| Formula | Case | Method | Remark | Result |
|---|---|---|---|---|
| amorphous Al2O3 with 7.2 OH per nm² | band of the O-H stretch of hydrogen-bonded OH bonded to three Al (one mode per cell), 1.1 nm² cell | r²SCAN+rVV10 | such values missed their lab check in r2SCAN+rVV10; one small patch, and a learned potential made the glass | harmonic frequency ω 2169 1/cm; vibrational wavenumber in the harmonic approximation with hydrogen exchanged for deuterium 1595 1/cm |
| β-Si3N4(0001) with 6.0 NH2 and 6.0 NH per nm² | band of the rock of NH2 bonded to Si (the lower in wavenumber of 2 such; 2 modes per cell) at the reacting site after the step N-H* + SiMe3(NMe2) → N-SiMe2(NMe2)* + CH4, 1.5 nm² cell | PBEsol | such values missed their lab check in r2SCAN+rVV10; the product may have lower forms; less sure, as it couples to atoms that were held | harmonic band position averaged over modes with intensities as weights 858 1/cm |